According to DFT-r2SCAN, amorphous SiO2/largely crystalline HfO2 with a mixed oxide layer of 50% Pb and 50% Ti (remark: a learned potential made the glass) has a threshold shift of -0.456 V, an added thickness of 2.782 Å and an energy per cation from its crystalline oxide of -0.296 eV.
According to r²SCAN with HSE06 band edges, the Pd/3C-SiC (110) interface (remark: this method failed its lab check) has an electron barrier of 0.71 eV and a hole barrier of 1.51 eV. Measurements on Pd on SiC (3C) find a Schottky barrier for electrons of 0.95 eV (n-type, as-deposited contact).
According to r²SCAN+rVV10, monolayer ZrSe3 on Os(10-10) (remark: the sheet didn't stay whole) has a unrelaxed work of separation of 2.986 J/m², a spacing of 2.057 Å, a work function of the contact of 5.207 eV and a change of vacuum level on adding the sheet of 0.195 eV.
At the DFT-r2SCAN level, the amorphous Si0.8Ga0.2O1.9/InAs insulator-semiconductor interface (remark: a learned potential made the glass; this method failed its lab check) shows an insulator density of 2.540 g/cm³ and an insulator's optical permittivity of 2.227.